DFT results

[LDA] SnSSe in P63mc, sheet, 3 layers (remark: doubtful): electron affinity (EA) = 6.2 eV
[SG4] SrBaSi in Pnma, (100) slab, 4.2-Å-thick slab: electron affinity (EA) = 1.9 eV
[HSE] NbNaK2Se4 in I-42m, (100) slab, 15.9-Å-thick slab (remark: doubtful: the cells may differ in a second way, such as a distortion that only some of them made, so their differences needn't come from the stated change): electron affinity (EA) = 3.7 eV
[r²SCAN] YSiTe3, neutral Si-on-Te antisite in a sheet, 40-atom cell: electron affinity (EA) = 4.8 eV
[LDA] KHSeO3 in P-1, (110) slab, 10.0-Å-thick slab: electron affinity (EA) = 2.8 eV
[PBEsol+D3] Cd2OSe in Pnma, (100) slab, 15.0-Å-thick slab: electron affinity (EA) = 5.0 eV
[r2SCAN+D3(BJ)] ordered Zr0.75Ti0.25Se2 in R-3m, atomically thin sheet, 2-layer: electron affinity (EA) = 5.5 eV
[LDA] 2H-MoSSe, atomically thin sheet, 1 ML (remark: doubtful): electron affinity (EA) = 4.7 eV